With rev-vdW-DF2, we obtain for AlHI* → AlH* + I* on Al/Cu-terminated η2-CuAl(001) (axes b < c < a) an Al-I bond length in the transition state (breaking bond) of 3.19 angstrom, an abs(ν_imag) at the TS, rigid slab of 37 cm⁻¹, a net Bader charge of the adsorbate at the transition state of -0.72 e and a ZPE(TS) − ZPE(reactant state) of -0.01 eV.
With rev-vdW-DF2, we obtain for AlI3(ad) → AlI2(ad) + I(ad) on Al/Sc-terminated Al3Sc(111) precovered with 7.7 × 10¹⁴ Br atoms/cm² (simulation cell of 1.16 nm² in the surface plane) an Al-I bond length in the transition state (breaking bond) of 3.91 angstrom, an abs(ν_imag) at the TS, rigid slab of 13 cm⁻¹, a net Bader charge of the adsorbate at the transition state of 0.43 e and a ZPE(TS) − ZPE(reactant state) of -0.01 eV.